Calculated properties

a free-standing (100) film of 8 cation layers cut from rock salt (Fm-3m) MgO, 2×2 cell, with 2 HCl taken up on each face per 35 Å² cell
functional: r2SCAN+rVV10
remark: not checked against measurements
surface energy (mean of both faces, relative to the crystal and free HCl at 0 K): 0.4 J/m²
energy relative to the bulk rock salt (Fm-3m) phase and free HCl at 0 K: 57.3 meV per cation
energy change from the bare film (per HCl taken up, negative if favorable): -0.946 eV